Simulation summary

compound, space group, method, energy of mixing from Ge and Sn in the Fd-3m structure [meV/atom]
SnGe, I-4m2, PBEsol, 22.78